Calculated properties

pristine Si(001)(2×1), band of the symmetric Ge-H stretch of GeH3 bonded to Si (one mode per cell) at the reacting site after the step GeH4(g) → GeH3* + H* (at the two atoms of one dimer (bare Si and bare Si)), cell covering 2.4 square nanometres; GGA-PBEsol (remark: the product may have lower forms); harmonic wavenumber 2063 cm^-1
α-cristobalite SiO2(101) surface with 4.9 single silanol groups per nm², band of the bend of OH bonded to Hf and Si (mixed with the bend of OH bonded to Si; motion of the slab's own bonds; the higher in wavenumber of 2 such; 2 modes per cell) at the reacting site before the step Hf-O-H* + HfCl4 → Hf-O-HfCl3* + HCl (earlier: HfCl4 binds at O-H and loses Cl as HCl, then H2O replaces the grafted group's Cl with OH, releasing HCl (three times)), cell covering 1.6 square nanometres; rev-vdW-DF2 (remark: such values missed their lab check in r2SCAN+rVV10); harmonic band position averaged over modes with intensities as weights 981 cm^-1